| formula | space group | system | method | remark | result |
|---|---|---|---|---|---|
| KAsSeO6 | P312, #149 | (11-20) surface, 7.3 Å film | r2SCAN | - | electron affinity (EA) 4.89 eV |
| GeS2 | I-42d, #122 | germanium-site vanadium, 1 in 16 | r2SCAN+rVV10 | - | M_tot per cell 1 μ_B; largest local magnetic moment (spin contribution) 0.928 μ_B |
| Pb2GeBr6 | P-31m, #162 | - | vdW-DF2 | - | incompressibility 15 GPa |
| In2Te (indium telluride) | P-3m1, #164 | (0001) surface, 22.1 Å film | LDA | - | surface energy γ 0.51 J m⁻² |
| In-Sn compound In5Sn2 | C2/m, #12 | (001) surface, 7.4 Å film | PBEsol | doubtful | DOS within ~0.2 eV of E_F 0.556 states/eV per atom |
| CaCu4P2 | P42/mnm | (001) surface, 9.4 Å film | PET-OMAD-S (machine-learned potential) | - | surface energy γ 1.21 J m⁻² |
| YNi2Sb2 (yttrium nickel antimonide) | - | thin (100)-oriented layer, about 9 Å thick (on the ordered crystal's own axes), with Cu for the outermost Ni | HSE06 | - | calculated E_g 0.00 eV |
| Ge11Si | C2 | neutral Ge vacancy (site 4 of 6), 48-atom cell, Si-rich | LAK | doubtful: it includes the strain energy of another functional's geometry | formation energy 2.73 eV |
| NaPSe3 | P-1, #2 | (100) surface, 11.8 Å film | PBEsol | - | ionization potential 5.48 eV |
| Mg-La-Ru compound MgLaRu | P-62m, #189 | (10-10) surface, 6.3 Å film | MACE-MPA-0 (machine-learned potential) | - | surface energy γ 0.91 J m⁻² |
| Ti3SnC (titanium tin carbide) | P4/mbm, #127 | (100) surface, 11.8 Å film | HSE06 | doubtful: it includes the strain energy of another functional's geometry | surface energy γ 2.08 J m⁻² |
| Mg3CdZn4S8 (magnesium cadmium zinc sulfide) | Cm, #8 | - | rev-vdW-DF2 | - | calculated widest gap in the density of states around E_F 2.075 eV; calculated E_LUMO − E_HOMO 2.075 eV |
| Cr-Ru compound CrRu5 | Cm, #8 | - | PET-OMat-S (machine-learned potential) | - | formation energy from the elements 0.02 eV per atom |
| Ir-Sn compound Ir5Sn7 | I4mm, #107 | tin-site indium (In_Sn) (site 1 of 3), 1 in 21 | SevenNet-0 (machine-learned potential) | - | substitutional energy 0.23 eV |
| Ir-Zn-Ga compound Ir3Zn2Ga | Cmmm, #65 | (010) surface, 19.1 Å film | OFR2 | doubtful: it includes the strain energy of another functional's geometry | surface energy γ 2.07 J m⁻² |
| Sc5P4O | I4 | - | vdW-DF | - | DOS within ~0.4 eV of E_F 0.231 states/eV per atom |
| Sr-Ni-Pd-In compound Sr4Ni3PdIn4 | Pm, #6 | - | SevenNet-l3i5 (machine-learned potential) | - | formation energy from the elements -0.35 eV per atom |
| La-Rh-Bi compound La2Rh2Bi | - | thin (100)-oriented layer, about 8 Å thick (on the ordered crystal's own axes) | mBEEF | - | vacuum work function 2.94 eV |
| β-MoMgO4 | - | magnesium-site phosphorus (P_Mg) (site 1 of 2), 12.5% P | HSE06 | - | a 10.21 Å; b-axis length 9.488 Å; length of lattice vector c 7.033 Å; average distance from the dopant site to its 6 nearest neighbors 2.274 Å; change in cell volume per atom 1.351 % |
| La3Y2LuO9 | P3m1 | N substituting for O (next to 2 La, 1 Lu and 1 Y), 11.1% N | LDA | - | M_tot per cell 1 μ_B |
| Cs2NaErCl6 | Fm-3m | La substituting for Er, 1 in 4 | r2SCAN | doubtful: the cells may be in different spin or electronic states, so their differences needn't come from the stated change | substitutional energy -3.66 eV |
| Mn-Pd-Ni compound Mn2PdNi3 | P2/m, #10 | - | r2SCAN | - | volume per atom 12.4 Å³/atom |
| Fe-Au-Zn compound FeAu2Zn | Fm-3m, #225 | - | BEEF-vdW | - | net spin moment 0.72 μB per atom |
| 2H-NbSe2 | - | niobium-site iron (Fe_Nb), 1 in 8 | r2SCAN+rVV10 | doubtful | spin polarization around the Fermi energy -20.31 %; M_tot per cell 4.132 μ_B; largest local magnetic moment (spin contribution) 2.156 μ_B |